With r²SCAN, we obtain for a Zn atom (bonded to 4 O; 2.97 Å from the defect) at interstitial H (charge -1; as a hydroxyl; nearest metals Zn at 2.3 Å, Zn at 2.3 Å, Ga at 2.4 Å, Zn at 2.4 Å and Zn at 2.6 Å) in amorphous Ga-Zn oxide (Ga:Zn = 1:5) (remark: such values missed their lab check; a learned potential made the glass; it may ionize in a larger cell; metals trap two of the electrons, and in HSE06 such forms are almost never as stable as charge +1) a ⁶⁷Zn C_Q of -18.3 MHz and an EFG asymmetry parameter η of 0.76.

With HSE06 on r2SCAN geometries, we obtain for a Zn atom (bonded to 4 O; 3.36 Å from the defect) (the lower in coupling of 2 such) at an O vacancy holding one H (charge +1; as H on metal; the missing O was bonded to 1 Ga and 3 Zn; nearest metals Ga at 1.7 Å, Zn at 2.2 Å, Zn at 2.3 Å, Zn at 2.6 Å and Zn at 3.4 Å) in amorphous Ga-Zn-O with Ga:Zn = 1:2 (remark: such values missed their lab check; a learned potential made the glass) a ⁶⁷Zn C_Q of -14.7 MHz.

With LAK on r2SCAN geometries, we obtain for a Zn atom (bonded to 5 O; to 4 O without the defect; 3.44 Å from the defect) at interstitial H (charge -1; as a hydroxyl; nearest metals Zn at 2.4 Å, In at 2.5 Å, Zn at 2.6 Å, In at 2.7 Å and Zn at 2.7 Å) in amorphous In-Zn-O with In:Zn = 1:2 (remark: such values missed their lab check; a learned potential made the glass; it may ionize in a larger cell; metals trap two of the electrons, and in HSE06 such forms are almost never as stable as charge +1) a ⁶⁷Zn C_Q of 14.5 MHz.

Calculations on a Zn atom (bonded to 5 O at 1.93 to 2.28 Å) in amorphous Ga-Zn-O with Ga:Zn = 1:1 (defect-free, quenched sample 5) with r²SCAN (remark: such values missed their lab check; a learned potential made the glass) yield a ⁶⁷Zn C_Q of 20.1 MHz and an EFG asymmetry parameter η of 0.51.

With r²SCAN, we obtain for a Zn atom (bonded to 5 O; 3.35 Å from the defect) at interstitial H (charge -1; as H on metal; nearest metals Ga at 1.5 Å, Ga at 2.7 Å, Ga at 2.8 Å, Ga at 3.2 Å and Zn at 3.4 Å) in amorphous Ga-Zn-O with Ga:Zn = 5:1 (remark: such values missed their lab check; a learned potential made the glass; usually not the lowest form at this charge) a ⁶⁷Zn C_Q of 19.5 MHz and an EFG asymmetry parameter η of 0.83.

Calculations on a Zn atom (bonded to 3 O and 1 H; to 4 O without the defect; 1.76 Å from the defect) at an O vacancy holding two H (charge 0; as two H on metals; the missing O was bonded to 1 In and 2 Zn; nearest metals Zn at 1.9 Å, In at 2.1 Å, Zn at 2.1 Å, Zn at 2.8 Å and Zn at 3.0 Å) in a-In–Ga–Zn–O with cation ratio In:Ga:Zn = 5:1:6 with HSE06 on r2SCAN geometries (remark: such values missed their lab check; a learned potential made the glass; includes a lasting rearrangement of the glass) yield a ⁶⁷Zn C_Q of -41.7 MHz.

Calculations on a Zn atom (neighbours O at 1.98, 2.02 and 2.03 Å; H at 1.69 Å; nearest metal Zn at 2.86 Å; 1.69 Å from the defect) at an O vacancy holding one H (charge -1; as H on metal; the missing O was bonded to 1 Ga and 3 Zn; nearest metals Zn at 1.5 Å, Ga at 1.7 Å, Zn at 2.0 Å, Zn at 2.3 Å and Ga at 3.5 Å) in a-In–Ga–Zn–O with cation ratio In:Ga:Zn = 1:3:6 with LAK on r2SCAN geometries (remark: such values missed their lab check; a learned potential made the glass; metals trap two of the electrons, and in HSE06 such forms are almost never as stable as charge +1) yield a ⁶⁷Zn C_Q of 27.7 MHz and an EFG asymmetry parameter η of 0.31.

Calculations on a Zn atom (bonded to 4 O; 3.68 Å from the defect) at an O vacancy holding one H (charge -1; as H on metal; the missing O was bonded to 2 In and 2 Zn; nearest metals Zn at 1.8 Å, Zn at 2.0 Å, In at 2.3 Å, In at 2.7 Å and Zn at 3.4 Å) in amorphous In-Zn-O with In:Zn = 1:5 with r²SCAN (remark: such values missed their lab check; a learned potential made the glass; it may ionize in a larger cell; metals trap two of the electrons, and in HSE06 such forms are almost never as stable as charge +1) yield a ⁶⁷Zn C_Q of 21.0 MHz and an EFG asymmetry parameter η of 0.05.

Calculations on a Zn atom (bonded to 5 O; to 4 O without the defect; 2.73 Å from the defect) at an O vacancy (charge +2; the missing O was bonded to 1 In and 3 Zn; nearest metals Zn at 2.3 Å, In at 2.3 Å, Zn at 2.6 Å, Zn at 2.7 Å and Zn at 2.7 Å) in amorphous In-Zn-O with In:Zn = 1:3 with HSE06 on r2SCAN geometries (remark: such values missed their lab check; a learned potential made the glass) yield a ⁶⁷Zn C_Q of 25.6 MHz.

With HSE06 on r2SCAN geometries, we obtain for a Zn atom (bonded to 4 O at 1.91 to 2.17 Å) in a-In–Ga–Zn–O with cation ratio In:Ga:Zn = 2:1:3 (defect-free, quenched sample 5) (remark: such values missed their lab check; a learned potential made the glass) a ⁶⁷Zn C_Q of -28.5 MHz.

Calculations on a Zn atom (bonded to 4 O; 2.74 Å from the defect) at an O vacancy holding two H (charge 0; as two H on metals; the missing O was bonded to 2 In and 2 Zn; nearest metals Zn at 1.8 Å, In at 2.2 Å, In at 2.4 Å, Zn at 2.6 Å and Ga at 3.3 Å) in a-In–Ga–Zn–O with cation ratio In:Ga:Zn = 1:1:2 with HSE06 on r2SCAN geometries (remark: such values missed their lab check; a learned potential made the glass; the sign means little, as η is near 1) yield a ⁶⁷Zn C_Q of 23.3 MHz.

Calculations on a Zn atom (bonded to 4 O; 2.85 Å from the defect) at interstitial H (charge -1; as a hydroxyl; nearest metals In at 2.2 Å, Zn at 2.3 Å, Zn at 2.3 Å, Zn at 2.5 Å and Zn at 2.8 Å) in amorphous In-Zn-O with In:Zn = 1:1 with LAK on r2SCAN geometries (remark: such values missed their lab check; a learned potential made the glass; it may ionize in a larger cell; metals trap two of the electrons, and in HSE06 such forms are almost never as stable as charge +1) yield a ⁶⁷Zn C_Q of 21.6 MHz.

Calculations on a Zn atom (bonded to 4 O at 1.92 to 2.04 Å) in a-In–Ga–Zn–O with cation ratio In:Ga:Zn = 3:2:1 (defect-free, quenched sample 5) with r²SCAN (remark: such values missed their lab check; a learned potential made the glass; the sign means little, as η is near 1) yield a ⁶⁷Zn C_Q of -18.5 MHz and an EFG asymmetry parameter η of 0.95.